| Crystal | Symmetry | System | Method | Remark | Result |
|---|---|---|---|---|---|
| MgZn3Se4 | No. 215 | iron interstitial defect (Fe(i)), an ordered alloy | DD-RSH-CAM | a lower state may be missing; a further charge may be stable; this method missed its lab check | most positive stable charge state 2 e; lower end of the stable charge-state range 0.00 e |
| InAl3P4 | No. 215 | phosphorus-site selenium (SeP), an ordered alloy | DD-RSH-CAM | a further charge may be stable; this method missed its lab check | most positive stable charge state 1 e; lower end of the stable charge-state range 0.00 e |
| rock-salt PbSe | Fm-3m | interstitial Al | DD-RSH-CAM | a further charge may be stable; a lower state may be missing; this method missed its lab check | most positive stable charge state 3 e; lower end of the stable charge-state range 0.00 e |
| α-antimony telluride | - | tungsten interstitial defect (W(i)) | DD-RSH-CAM | a lower state may be missing; a charge may not be stable; this method missed its lab check | most positive stable charge state 2 e; lower end of the stable charge-state range 0.00 e |
| MgZnSe2 | P-4m2 | W on Zn's site, an ordered alloy | DD-RSH-CAM | - | most positive stable charge state 2 e; lower end of the stable charge-state range -1 e |
| tetragonal lead titanate | - | titanium-site cadmium (CdTi) | r²SCAN with HSE06 band edges | a further charge may be stable | most positive stable charge state 0.00 e; lower end of the stable charge-state range -2 e |
| HZO (HfZrO4) | No. 2 | oxygen-site phosphorus (PO), an ordered alloy, on the 2i site with 1 Hf + 2 Zr + 1 O neighbours at a mean 2.20 Å | r²SCAN with HSE06 band edges | this method missed its lab check | most positive stable charge state 7 e |
| GeAsSe | Pnna | Bi on Se's site | r²SCAN+rVV10 with HSE06 band edges | this method missed its lab check | most positive stable charge state 1 e; lower end of the stable charge-state range -1 e |
| Zn4SeS3 | No. 215 | zinc-site silicon (SiZn), an ordered alloy | r²SCAN with HSE06 band edges | a further charge may be stable | most positive stable charge state 2 e; lower end of the stable charge-state range 0.00 e |
| zinc-blende ZnS | No. 216 | hydrogen interstitial defect (H(i)) | hybrid DFT (HSE06) | - | most positive stable charge state 1 e; lower end of the stable charge-state range -1 e |
| cubic aluminum phosphide | - | palladium interstitial defect (Pd(i)) | DD-RSH-CAM | a lower state may be missing; a further charge may be stable; a charge may not be stable; this method missed its lab check | most positive stable charge state 2 e |
| zinc-blende BP | F-43m | Cd on B's site | DD-RSH-CAM | this method missed its lab check | most positive stable charge state 1 e; lower end of the stable charge-state range -1 e |